## Cu2 Ge2 Hf1 Sc1 in P3m1, no. 156
r²SCAN results
states at the Fermi level per eV per atom of its element (Sc 3d): 0.68
states at the Fermi level per eV per atom of its element (Hf 5d): 0.87
states at the Fermi level per eV per atom of its element (Cu 3d): 0.11
states at the Fermi level per eV per atom of its element (Ge 4s): 0.009
states at the Fermi level per eV per atom of its element (Ge 4p): 0.15

## MoPd6Cu in P4/mmm
r²SCAN results
states at the Fermi level per eV per atom of its element (Mo 4d): 0.94
states at the Fermi level per eV per atom of its element (Pd 4d): 0.43
states at the Fermi level per eV per atom of its element (Cu 3d): 0.25

## Ge2 La5 Ru3 in I213, no. 199
r²SCAN results
states at the Fermi level per eV per atom of its element (La 5d): 0.90
states at the Fermi level per eV per atom of its element (La 4f): 0.12
states at the Fermi level per eV per atom of its element (Ru 4d): 0.66
states at the Fermi level per eV per atom of its element (Ge 4s): 0.027
states at the Fermi level per eV per atom of its element (Ge 4p): 0.64

## C1 In1 Mn1 Y2 in P4/mmm, no. 123
r²SCAN results
states at the Fermi level per eV per atom of its element (Y 4d): 0.50
states at the Fermi level per eV per atom of its element (Mn 3d): 0.29
states at the Fermi level per eV per atom of its element (In 5s): 0.011
states at the Fermi level per eV per atom of its element (In 5p): 0.39
states at the Fermi level per eV per atom of its element (C 2p): 0.11

## Al1 Pt1 Ta1 in I4mm, no. 107
r²SCAN results
states at the Fermi level per eV per atom of its element (Ta 5d): 0.34
states at the Fermi level per eV per atom of its element (Pt 5d): 0.44
states at the Fermi level per eV per atom of its element (Al 3p): 0.094

## Bi2 Co1 O6 in P321, no. 150
r2SCAN+U results
states at the Fermi level per eV per atom of its element (Bi 6s): 0.33
states at the Fermi level per eV per atom of its element (Bi 6p): 0.040
states at the Fermi level per eV per atom of its element (Co 3d): 0.38
states at the Fermi level per eV per atom of its element (O 2p): 0.30

## Bi3 O14 Ru4 Y1 in R-3m, no. 166
r²SCAN results
states at the Fermi level per eV per atom of its element (Y 4d): 0.024
states at the Fermi level per eV per atom of its element (Bi 6s): 0.029
states at the Fermi level per eV per atom of its element (Bi 6p): 0.062
states at the Fermi level per eV per atom of its element (Ru 4d): 0.96
states at the Fermi level per eV per atom of its element (O 2p): 0.10

## Na3Mn2InSe6 in C2/m
r²SCAN results
states at the Fermi level per eV per atom of its element (Mn 3d): 0.55
states at the Fermi level per eV per atom of its element (In 5s): 0.004
states at the Fermi level per eV per atom of its element (In 5p): 0.052
states at the Fermi level per eV per atom of its element (Se 4p): 0.55

## Al1 Mn5 in Cmmm, no. 65
r²SCAN results
states at the Fermi level per eV per atom of its element (Mn 3d): 0.57
states at the Fermi level per eV per atom of its element (Al 3p): 0.32

## La2 Ni3 P4 Zn1 in P-4m2, no. 115
r²SCAN results
states at the Fermi level per eV per atom of its element (La 5d): 0.18
states at the Fermi level per eV per atom of its element (La 4f): 0.085
states at the Fermi level per eV per atom of its element (Ni 3d): 0.47
states at the Fermi level per eV per atom of its element (Zn 3d): 0.011
states at the Fermi level per eV per atom of its element (P 3p): 0.24

## Ge4 La3 Ni7 in C2/m, no. 12
r²SCAN results
states at the Fermi level per eV per atom of its element (La 5d): 0.45
states at the Fermi level per eV per atom of its element (La 4f): 0.068
states at the Fermi level per eV per atom of its element (Ni 3d): 0.56
states at the Fermi level per eV per atom of its element (Ge 4s): 0.024
states at the Fermi level per eV per atom of its element (Ge 4p): 0.42

## Cs8Au5I in I-4
r²SCAN results
states at the Fermi level per eV per atom of its element (Au 5d): 0.009
states at the Fermi level per eV per atom of its element (I 5p): 0.12